BiGeTe3 [P-31m] by r²SCAN+rVV10 with the gap of HSE06, with independent particles -> film's extinction coefficient k at 633 nm 1.08, film's refractive index n at 633 nm 4.95
Hf5Bi4 [I4/m] by r²SCAN -> density 12.12 g/cm³, energy above competing phases 18 meV/atom, cohesive energy 4.77 eV/atom, states at Fermi level 0.78 per eV per atom